Computed values

1. amorphous SiO2 with 4.1 OH per 100 Å² of surface, HfI4 adsorbed on a full inhibitor layer of acetic acid (bound by AcOH + OH* → C2H3O2* + H2O; 3.4 per nm²), supercell area 1.45 nm², p_gas = 10 Pa: transition-state theory on optB88-vdW//r2SCAN+rVV10 (remark: not checked against measurements; one patch of a glass that a learned potential made; the slab has a lower form; with estimated vibrations) log10 θ_mol,eq (fractional, non-reactive) at 250 °C -0.2